Simulation summary

| crystal | case | theory | H-Br distance (forming bond) [Å] | H-Br Mayer bond order (forming bond) |
|---|---|---|---|---|
| activated complex in the gas-phase protolytic reaction between MoBr4 and HCOOH that yields Mo(HCOO)Br3 and HBr | on the triplet potential energy surface | ωB97X-D3(BJ) | 1.43 | 0.93 |
| activated complex in the gas-phase protolytic reaction between W(CH3O)2Br3 and CH3OH that yields W(CH3O)3Br2 and HBr | on the doublet potential energy surface | ωB97X-D3(BJ) | 1.44 | 0.91 |